Computed values

r2SCAN+SOC gives a neutral aluminum vacancy defect (VAl) in Zr2Pt2GaAl [P-6m2, hexagonal] (supercell of 36 atoms) a N(E) within ~0.4 eV of EF of 0.628 states/eV per atom.
HSE03 predicts that a neutral magnesium vacancy defect (VMg) (site 1 of 2) in Mg3Ga [Pmmn, orthorhombic] (supercell of 32 atoms) has a N(E) within ~0.4 eV of EF of 0.315 states/eV per atom.
HSE predicts that a gallium atom occupying an indium lattice site (GaIn) in Y4InS2 [P21/m, monoclinic] (substitution level 1/4) has a N(E) within ~0.4 eV of EF of 0.495 states/eV per atom.
r2SCAN+D3(BJ) predicts that a magnesium atom occupying a tin lattice site (MgSn) (4-fold site) in La2Pd4Sn3Ge [C222, orthorhombic] (substitution level 1/9) has a N(E) within ~0.4 eV of EF of 0.535 states/eV per atom.
rVV10 gives neutral interstitial niobium (Nb_{i}) in NbWV2S8 [Pmm2, orthorhombic] (supercell of 24 atoms) a N(E) within ~0.4 eV of EF of 0.322 states/eV per atom, a total spin magnetic moment of the cell of 0.000 Bohr magnetons and a highest spin magnetic moment among all atomic sites of 0.000 Bohr magnetons.
GGA-PBEsol predicts that a neutral vanadium-on-ruthenium antisite defect in VRuAg2 [P4/nmm, tetragonal] (supercell of 32 atoms) has a N(E) within ~0.4 eV of EF of 0.552 states/eV per atom.
r2SCAN+SOC gives LaAgCuGe2 [I-4m2, tetragonal] a N(E) within ~0.4 eV of EF of 0.262 states/eV per atom.
optB88-vdW predicts that a neutral aluminum-on-indium antisite defect (AlIn) (site 1 of 2) in ordered In0.75Al0.25As [R-3m, rhombohedral] (supercell of 32 atoms) has a N(E) within ~0.4 eV of EF of 0.480 states/eV per atom.
GGA-PBEsol predicts that a cobalt atom occupying a nickel lattice site (CoNi) in ScRhNi4 [F-43m, cubic] (substitution level 1/16) has a N(E) within ~0.4 eV of EF of 1.542 states/eV per atom, a spin polarization near the Fermi level of -28.29 %, a total spin magnetic moment of the cell of 8.333 Bohr magnetons and a highest spin magnetic moment among all atomic sites of 1.600 Bohr magnetons.
r2SCAN+D3(BJ) predicts that Li2PdSb [F-43m] has a N(E) within ~0.4 eV of EF of 0.291 states/eV per atom.
r²SCAN predicts that gamma-CuTi-type TiAg has a N(E) within ~0.4 eV of EF of 0.512 states/eV per atom.
HSE gives a gold atom occupying a palladium lattice site (AuPd) in Zr2PtPdAl2 [P-6m2, hexagonal] (substitution level 1/6) a N(E) within ~0.4 eV of EF of 0.460 states/eV per atom.
r²SCAN predicts that a zinc atom occupying a magnesium lattice site (ZnMg) (14-fold site) in Ca2Mg3Y [P4/mmm, tetragonal] (substitution level 1/12) has a N(E) within ~0.4 eV of EF of 0.830 states/eV per atom.
BEEF-vdW predicts that a neutral cobalt vacancy defect (VCo) (next to 4 Al and 4 Ga) in Co3Ga2Al [P4/mmm, tetragonal] (supercell of 24 atoms) has a N(E) within ~0.4 eV of EF of 0.516 states/eV per atom, a spin polarization near the Fermi level of 3.03 %, a total spin magnetic moment of the cell of 1.185 Bohr magnetons and a highest spin magnetic moment among all atomic sites of 0.329 Bohr magnetons.
GGA-PBEsol gives TiZn6 [R-3m, rhombohedral] a N(E) within ~0.4 eV of EF of 0.443 states/eV per atom.
optB86b-vdW gives a ruthenium atom occupying an iron lattice site (RuFe) in Fe2Si3 [P-3m1, trigonal] (substitution level 1/18) a N(E) within ~0.4 eV of EF of 0.611 states/eV per atom.
r2SCAN+SOC predicts that HfTiGe [P31m, trigonal] has a N(E) within ~0.4 eV of EF of 0.575 states/eV per atom.
PBEsol+D3(BJ)-ATM predicts that a gallium atom occupying an indium lattice site (GaIn) in Ir3InAl2 [P4/mmm, tetragonal] (substitution level 1/4) has a N(E) within ~0.4 eV of EF of 0.234 states/eV per atom.
r²SCAN gives a copper atom occupying a gold lattice site (CuAu) in AuGeAs2 [I-42d, tetragonal] (substitution level 1/8) a N(E) within ~0.4 eV of EF of 0.404 states/eV per atom.
r2SCAN+rVV10 predicts that a neutral tungsten vacancy defect (VW) (site 2 of 2) in Ta2W3C5 [P-6m2, hexagonal] (supercell of 40 atoms) has a N(E) within ~0.4 eV of EF of 0.411 states/eV per atom.
r2SCAN+SOC predicts that a scandium atom occupying a zirconium lattice site (ScZr) in ZrTiZnGa [I-4m2, tetragonal] (substitution level 1/8) has a N(E) within ~0.4 eV of EF of 0.725 states/eV per atom.
r²SCAN gives a neutral N vacancy in NpN [Fm-3m] (32-atom cell) a N(E) within ~0.4 eV of EF of 1.325 states/eV per atom, a spin polarization near the Fermi level of 58.28 %, a total spin magnetic moment of the cell of 52.76 Bohr magnetons and a highest spin magnetic moment among all atomic sites of 3.371 Bohr magnetons.
mBEEF gives CrNiP [P-62m, hexagonal] a N(E) within ~0.4 eV of EF of 0.441 states/eV per atom, a spin polarization near the Fermi level of 38.43 % and a highest spin magnetic moment among all atomic sites of 2.929 Bohr magnetons.
vdW-DF2 predicts that the neutral carbon interstitial (C_{i}) in SrW4O12 [Im-3m, cubic] (supercell of 34 atoms) (remark: doubtful: the cell's symmetry or starting geometry may have kept it from a lower structure) has a N(E) within ~0.4 eV of EF of 0.357 states/eV per atom.
HSE predicts that a tin atom occupying a carbon lattice site (SnC) (site 6 of 6) in GeSiC3 [Cm, monoclinic] (substitution level 1/18) has a N(E) within ~0.4 eV of EF of 0.074 states/eV per atom.
GGA-PBEsol predicts that a fluorine atom occupying a phosphorus lattice site (FP) (5-fold site) in molybdenum diphosphide (MoP2) [Cmc21, orthorhombic] (substitution level 1/24) has a N(E) within ~0.4 eV of EF of 0.314 states/eV per atom.
HSE gives a neutral indium vacancy defect (VIn) in ZrAuIn [P63/mmc, hexagonal] (supercell of 36 atoms) a N(E) within ~0.4 eV of EF of 0.368 states/eV per atom.
GAM gives Hf2Ti3Rh [R-3m] a N(E) within ~0.4 eV of EF of 1.316 states/eV per atom.
r2SCAN+rVV10 gives Mn7VB8 [C2, monoclinic] (closely spaced impurity pair) a N(E) within ~0.4 eV of EF of 0.387 states/eV per atom, a spin polarization near the Fermi level of 12.91 %, a total spin magnetic moment of the cell of 29.98 Bohr magnetons and a highest spin magnetic moment among all atomic sites of 2.371 Bohr magnetons.
HSE predicts that a platinum atom occupying a cobalt lattice site (PtCo) (site 5 of 7) in Co7NiCu4 [P3m1, trigonal] (14.3% Pt doping) (remark: doubtful: the cell isn't fully relaxed) has a N(E) within ~0.4 eV of EF of 0.357 states/eV per atom, a spin polarization near the Fermi level of -33.79 %, a total spin magnetic moment of the cell of 12.88 Bohr magnetons and a highest spin magnetic moment among all atomic sites of 2.167 Bohr magnetons.
r2SCAN+rVV10+SOC gives a neutral gold vacancy defect (VAu) (site 1 of 3) in NiAu5Cu6 [Cmmm, orthorhombic] (supercell of 36 atoms) a N(E) within ~0.4 eV of EF of 0.351 states/eV per atom.
optB88-vdW gives a neutral zirconium vacancy defect (VZr) (next to 3 C and 3 N) in Zr3NbC2N2 [P-6m2, hexagonal] (supercell of 32 atoms) a N(E) within ~0.4 eV of EF of 0.302 states/eV per atom.